First-principles data

With GGA-PBEsol, we obtain for Pd2AsPBr2 (P21) (remark: doubtful: it includes the strain energy of another functional's geometry) an energy of mixing ΔE<sub>mix</sub> (reference states: PdPBr and PdAsBr, both in space group P212121) of 0.750 meV atom⁻¹.